Calculations on a free-standing 2D crystal of STeW in Pm (1 ML) with r²SCAN yield a CBM depth below vacuum of 3.76 eV.